First-principles data

Formula & Symmetry & Case & Method & Remark & Result \\
\hline
zb-AlN:Mg,Zr with Mg on 12.5% and Zr on 12.5% of cation sites & - & fully relaxed, single Al$_{36}$Mg$_6$Zr$_6$N$_{48}$ SQS & r2SCAN meta-GGA & not checked against measurements & energy relative to the wurtzite phase 41.0 meV per formula unit \\
diamond cubic Si & Fd-3m & Bi on Si's site next to Pt on Si's site, net spin 0 μB at charge +1 and 1 μB at charge 0 & HISS & the spin is unsure; such values missed their lab check & vertical emission energy if radiative (electron capture at charge +1) 0.57 eV; vertical photoionization energy (electron release from charge 0) 1.05 eV; vertical emission energy if radiative (hole capture at charge 0) 0.37 eV; vertical photoionization energy (hole release from charge +1) 0.85 eV \\
MgO & Fm-3m & B on Mg's site next to Na on Mg's site, charge -1, Cs symmetry, local vibrational mode: the 3rd highest of 3 & r2SCAN meta-GGA & may lie within the host's longitudinal optical band & angle of the motion from a ⟨100⟩ direction (for the defect's B) 4 degrees \\
SiHCl$_3$ on a hydroxylated hexagonal La$_2$O$_3$(0001) slab with 10.0 surface OH per nm² & - & coverage 0.83 per nm², reacted: split into SiHCl2 (on O) and Cl (on La), 1 Si-Cl bond opened & HSE06-D3//r2SCAN+rVV10 & not checked against measurements; one of several forms of this termination; the surface is metastable, as it has a lower form; other products may be lower & reactive adsorption energy from the gas (negative if exothermic) -3.12 eV \\
Cl interfacial diffusion along the coincidence boundary between Rh(111) and 3C-SiC(111) terminated by Si & - & commensurate 4:3 interface supercell, rotated 30°, SiC strained 0.7%/0.7% & RPBE & the same calculation in r2SCAN missed its lab check; an idealized interface; may depend on the cell's width & migration barrier of the Cl interstitial or interstitialcy (along [-101]) 1.26 eV; migration barrier of the Cl interstitial or interstitialcy (along [1-21]) 1.26 eV \\
the reaction RuCl* → Ru* + Cl* on Ru/Si-terminated CsCl-type RuSi(110) precovered with 14.4 Si per nm² & - & 0.97 nm² cell & harmonic transition-state theory on optB88-vdW//rev-vdW-DF2 & the same calculation in rev-vdW-DF2 missed its lab check on clean surfaces' barriers; an adsorbed state may be short-lived; the surface itself rearranges & log10 of the forward rate constant in s⁻¹ (200 °C) 12.1; log10 of the forward rate constant in s⁻¹ (300 °C) 12.2; log10 of the forward rate constant in s⁻¹ (400 °C) 12.2 \\
SiO2 & P41212 & α-cristobalite structure, in tension along [100], other stresses relaxed & r2SCAN meta-GGA & - & transverse strain (along [010], at 17.5% tensile strain) 0.9 %; transverse strain (along [010], at 20% tensile strain) 1.2 %; transverse strain (along [010], at 22.5% tensile strain) 1.5 %; transverse strain (along [010], at 25% tensile strain) 1.8 %; transverse strain (along [010], at 27.5% tensile strain) 2.2 %; transverse strain (along [010], at 30% tensile strain) 2.6 % \\
the reaction Ir(cod)(Cp)* + O* → Ir(cyclo[CCH2CH2CHCHCH2CH2CH])(Cp)* + OH* on Ir(211) & - & cod: 1,5-cyclooctadiene & harmonic transition-state theory on optB88-vdW//rev-vdW-DF2 & the same calculation in rev-vdW-DF2 missed its lab check on barriers; an adsorbate's ring lies on the surface, and has nearly left its metal; the barrier may be far too high, as the path may not begin at the reactant's lowest pose & log10 of the forward rate constant in s⁻¹ (200 °C, per site at unit coverages) -11.5; log10 of the forward rate constant in s⁻¹ (300 °C, per site at unit coverages) -7.2; log10 of the forward rate constant in s⁻¹ (400 °C, per site at unit coverages) -4.2 \\